Simulation summary

Mo-doped Cu Σ5 (210)[001] symmetric tilt grain boundary (fcc), solute coverage of one atom per 0.86 nm²
functional: PBEsol
remark: only its sign in r2SCAN was checked against measurements
free-surface minus interface segregation energy per solute atom (Rice-Wang, negative = embrittling), with the solute at its as-cleaved surface site: 1.41 eV

Ta at the Σ19 (116)[1-10] symmetric tilt grain boundary in bcc Mo, one solute atom per 0.61 nm²
functional: RPBE
remark: only its sign in r2SCAN was checked against measurements
solute-induced change in the work of separation per solute atom in the Rice-Wang model, lowest-energy site on either fracture surface (negative = embrittling): 0.29 eV